Calculated properties

Crystal & System & Theory & Remark & Average energy of the spin-majority V d-derived level within the conduction band, referenced to the valence-band maximum [eV] & Lower edge of the majority-spin V d band in the conduction band relative to the VBM [eV] & E$_{top}$(majority-spin V d, CB) − E$_{VBM}$ [eV] & Occupation of the V d level in the conduction band in the majority-spin channel [%] & Localisation on the V atom of the majority-spin V d band in the conduction band [%] \\
\hline
SnO2 (P42/mnm) with V on 4.17% of the Sn sites (1.1×10²¹ cm⁻³) & periodic array of neutral dopants, at the undoped r2SCAN lattice, no spin-orbit coupling & TASK on r2SCAN geometries & not checked against measurements & 4.57 & 4.10 & 5.03 & 0.0 & 57 \\